Calculated properties

TiTaSi₂ [Pmm2, orthorhombic] by PBE → electronic density of states near the Fermi level (within about 0.2 eV) 0.550 states/eV per atom
Ca2TiNbO6 [P4/mmm], on the lattice of Sr2TiNbO6 by LAK → electronic density of states near the Fermi level (within about 0.2 eV) 0.225 states/eV per atom
ZrN [Fm3̄m, cubic], lattice fixed to that of NbN by r2SCAN → electronic density of states near the Fermi level (within about 0.2 eV) 0.285 states/eV per atom, avg. Fermi velocity v_F 11.47 10⁵ m/s
purple plague (AuAl2) [Fm-3m], +0.5% uniaxial strain along [111] by PBEsol → electronic density of states near the Fermi level (within about 0.2 eV) 0.305 states/eV per atom, avg. Fermi velocity v_F 10.88 10⁵ m/s, total energy per atom referenced to zero strain 0.209 meV atom⁻¹, longitudinal stress in uniaxial tension (+) or compression (−) 0.730 GPa